First-principles data

Formula	System	Functional	Remark	Kinetic prefactor (300 °C) [s⁻¹]
out-diffusion of phosphorus at the (100) face of palladium	1.6 P/nm², most stable site at 2.15–4.3 Å depth → most stable site at depth ≤ 2.15 Å	rev-vdW-DF2	not checked against measurements; the saddle leads to a state with a displaced host atom	8.4e+12